DFT results

CsCl-type RuSi in No. 221, Si 2p3/2 level; hybrid DFT (HSE06); binding energy below the Fermi energy 100.38 eV
PtIrY₂Si₄ in No. 38, Ir 4f level, reference: iridium, in space group 225; DFT (r2SCAN); binding energy below the Fermi energy 60.35 eV; core-level binding energy shift -0.45 eV; initial-state core-level shift -0.91 eV; core-hole screening contribution to the binding energy shift 0.46 eV
1T-TiTe2 in P-3m1, Ti 2p core level, reference: titanium, in space group 194; DFT (r2SCAN); binding energy below the Fermi energy 454.64 eV; core-level binding energy shift 0.84 eV; initial-state core-level shift 1.03 eV; core-hole screening contribution to the binding energy shift -0.19 eV
RhV in No. 65, V 2p level, reference: vanadium, in space group 229; DFT (r2SCAN); binding energy below the Fermi energy 512.79 eV; core-level binding energy shift 0.69 eV; initial-state core-level shift 0.69 eV; core-hole screening contribution to the binding energy shift 0.00 eV